crystal	symmetry	method	remark	result
Ba2 Ga8 Ru3	C2/m, #12	r2SCAN meta-GGA	-	formation energy from the elements -0.42 eV/atom
(10-14)-oriented ordered SnSe0.5S0.5 surface	R3m, #160	r2SCAN+rVV10	-	surface energy 0.38 J/m²
Al2 Mn1	C2/c, #15	r2SCAN, from the Fermi surface	-	average plasma frequency ωp 2.97 eV
Ir2 Pt2 Rh1 Ru1	P2/m, #10	r2SCAN meta-GGA	-	formation energy from the elements -0.01 eV/atom
Mg4B6O13	I-43m	HSEsol	-	theoretical minimum direct energy gap 6.91 eV; ρ 2.99 g/cm3; energy above the convex hull of competing phases -10 meV per atom
C2 Cr2 Mn1	Pnma, #62	r2SCAN meta-GGA	-	mean atomic volume 8.9 Å3/atom
Ga1 O4 V1	Cmcm, #63	HSE06 hybrid DFT	-	mean atomic volume 11.5 Å3/atom
Cu1 Pd2 Ta1	I4/mmm, #139	r2SCAN meta-GGA	-	energy above the convex hull of competing phases 26 meV per atom; total density of states (TDOS) at EF 0.44 per eV per atom
Ga2CrS4	C2/m	r2SCAN+rVV10	the magnetic order is undecided	total magnetic moment per atom 0.00 μ_B/atom
In5 K1 Sb5	R-3m, #166	r2SCAN+rVV10	-	total magnetic moment per atom 0.00 μ_B/atom
Au1 Fe1 O3	Pnma, #62	r2SCAN+U	-	ρ 8.64 g/cm3; energy above the convex hull of competing phases 36 meV per atom
S1 Te1 W1	Cm, #8	r2SCAN+rVV10	-	shear modulus μ 27 GPa; Young modulus 67 GPa